- rhombohedral Mo3Si5C8 (R3m, no. 160): r²SCAN length of lattice vector a 3.101 Å, c lattice constant 65.10 Å
- Ti8C5 (R-3m), Cl substituting for C (site 2 of 3), 5% Cl: r²SCAN length of lattice vector a 6.166 Å, c lattice constant 14.93 Å, doped-site bond distance d_avg, averaged over the 6 nearest neighbours 2.329 Å, relative change in volume per atom 2.002 %
- Si2CN4 (Pc), Mg substituting for Si, 1 in 8: r²SCAN length of lattice vector a 7.066 Å, unit-cell parameter b 5.589 Å, c lattice constant 4.974 Å, doped-site bond distance d_avg, averaged over the 4 nearest neighbours 1.992 Å, relative change in volume per atom 3.174 %
- Ca2Hf3O8 (C2/m): r²SCAN length of lattice vector a 11.30 Å, unit-cell parameter b 6.432 Å, c lattice constant 5.366 Å, ρ 6.778 g/cc, mean nearest-neighbour distance 2.099 Å, lattice parameter β (conventional cell) 110.9 degrees
- tetragonal CrK2FrO4 (I-42m, no. 121): r²SCAN length of lattice vector a 6.413 Å, c lattice constant 7.849 Å, ρ 4.292 g/cc, mean nearest-neighbour distance 2.129 Å, shortest interatomic contact 1.706 Å
- hexagonal AuKTe (P6_3/mmc, no. 194): r²SCAN length of lattice vector a 4.714 Å, c lattice constant 9.789 Å [experiment: a = 4.646, c = 9.744 Å (InNi2 (filled NiAs) type)]
- orthorhombic VNbTa2O10 (Amm2, no. 38): HSE06 length of lattice vector a 7.001 Å, unit-cell parameter b 7.040 Å, c lattice constant 9.218 Å
- orthorhombic ordered In0.5Ga1.5NAs (Cmm2, no. 35), Si_In, on 1 of 4 sublattice sites: r²SCAN length of lattice vector a 7.287 Å, unit-cell parameter b 7.391 Å, c lattice constant 5.126 Å, doped-site bond distance d_avg, averaged over the 4 nearest neighbours 2.064 Å, relative change in volume per atom -1.772 %
- orthorhombic SrTiO3 (strontium titanium oxide) (Amm2, no. 38): GGA-PBEsol length of lattice vector a 3.894 Å, ρ 5.146 g/cc, mean nearest-neighbour distance 2.074 Å, Sr–neighbour distance averaged over the 12 closest atoms 2.756 Å [experiment: SrTiO3 (Pm-3m): density = 5.13 g/cm³ (specific gravity)]
- orthorhombic Pt3Fe5 (Cmmm, no. 65), Cu_Pt (next to 8 Fe and 4 Pt), on 1 of 12 sublattice sites: r²SCAN length of lattice vector a 7.320 Å, unit-cell parameter b 7.658 Å, c lattice constant 3.831 Å, doped-site bond distance d_avg, averaged over the 12 nearest neighbours 2.640 Å, relative change in volume per atom -1.069 %
- Ba2AgAu4Sb3 (C222), Zn substituting for Au (site 3 of 3), 1 in 12: r²SCAN length of lattice vector a 6.845 Å, unit-cell parameter b 6.886 Å, c lattice constant 11.01 Å, doped-site bond distance d_avg, averaged over the 5 nearest neighbours 2.678 Å, relative change in volume per atom -0.348 %
- tetragonal RaLi2GeSe4 (I-42m, no. 121): HSE06 length of lattice vector a 7.032 Å, c lattice constant 8.655 Å, ρ 4.877 g/cc, mean nearest-neighbour distance 2.561 Å, Se–neighbour distance averaged over the 3 closest atoms 2.565 Å